Computed values

Calculations on MnFe3Al2B4 (Cm) with DFT-PBEsol yield an average distance from Mn to its 6 nearest neighbors of 2.120 Å and an average distance from Fe to its 6 nearest neighbors of 2.134 Å.